Cu₅Se₃Tl [P4/mmm] (temperature: 800) was studied in PET-MAD corrected by r²SCAN, by heating in classical dynamics, where its temperature of its mean structure's first change of symmetry in dynamics under a potential corrected by DFT equals 525 K.